At the HSE06 ΔSCF on r2SCAN geometries level, a defect pair of titanium substituting for hafnium and silicon substituting for hafnium in monoclinic hafnium oxide (P2₁/c, No. 14) (charge 0, atom: Ti with 6 O at 1.83 to 2.28 Å, part of the defect) (remark: such values missed their lab check, which had only other elements) shows a Ti 2p core-level binding energy shift relative to substitutional Ti on the Hf site in charge state 0 of -0.17 eV.